{"formula": "triclinic Au2 In1 Sb1", "sg": "P1̄", "xc": "DFT-PBEsol", "average DOS within approximately ±0.4 eV of the Fermi level [states/eV per atom]": 0.407, "energy relative to the ordered Pm structure [meV atom⁻¹]": 2.608}
{"formula": "monoclinic C₁₈H₁₆S₂", "sg": "P2₁/c", "case": "at 4.5 GPa", "xc": "SCC-DFTB+LJ (tight binding)", "remark": "doubtful", "average electron effective mass [m_e]": 5.00}
{"formula": "monoclinic Co3 Ir1", "sg": "C2/m", "xc": "DFT-r2SCAN", "mean atomic volume [A^3/atom]": 12.0}
{"formula": "orthorhombic CO₂ (carbon dioxide)", "sg": "Pnma", "case": "starting from the orthorhombic Pnma phase", "experiment": "CO2 (solid, Pa-3): density 1.6 g/cm³ (solid CO2, low temperature)", "xc": "HSE06+D3", "lattice parameter b [Å]": 5.291, "length of lattice vector c [Å]": 3.783, "volumetric mass density [g/cm3]": 1.590, "nearest-neighbor distance averaged over all atoms [Å]": 1.162, "shortest interatomic distance involving C [Å]": 1.162}
{"formula": "trigonal Mo1 Nb2 S2 Se4", "sg": "P3m1", "xc": "DFT (LDA)", "average DOS within approximately ±0.2 eV of the Fermi level [states/eV per atom]": 0.611}
{"formula": "monoclinic C₂H₆Zn", "sg": "P2₁/c", "case": "at 1 GPa", "xc": "r2SCAN+D3(BJ)", "average electron effective mass [m_e]": 1.41}
{"formula": "rhombohedral Br2 Cl2 Cs1 Lu1", "sg": "R3m", "xc": "DFT-PBEsol", "remark": "doubtful", "average electron effective mass [m_e]": 0.34}
{"formula": "C9H5N", "sg": "P-1", "case": "at 2 GPa", "xc": "HISS", "remark": "doubtful", "average electron effective mass [m_e]": 2.29}
{"formula": "trigonal Hg1 Mg5 Se4 Te2", "sg": "P3m1", "xc": "PET-OMat-S (machine-learned potential)", "frequency of the lowest Γ-point optical mode (negative values denote imaginary frequencies) [cm⁻¹]": 18.29}
{"formula": "orthorhombic Ni1 P2 Si1", "sg": "Ima2", "xc": "PET-OMat-S (machine-learned potential)", "polycrystalline transverse sound velocity [km s⁻¹]": 2.742, "θ_D from the mean sound velocity [K]": 357.8}
{"formula": "monoclinic Mn1 O1 Te2 Y1", "sg": "C2/m", "xc": "DFT-PBEsol", "Y-site bond length averaged over the 3 nearest neighbours [Å]": 2.235}
{"formula": "orthorhombic Co5 Mo2 Rh1", "sg": "Amm2", "xc": "optB86b-vdW", "net magnetic moment μ [μB per atom]": 0.20}